Calculations on CaMn2Sb2 (P2_1/m, monoclinic) (in the unit cell of CaMn2Bi2) with MS0 yield a net magnetization of 1.51 μB per atom. Calculations on RbCrS2 (R3m, rhombohedral) (+1% equibiaxial strain in (10-10)) with r2SCAN yield a net magnetization of 0.75 μB per atom.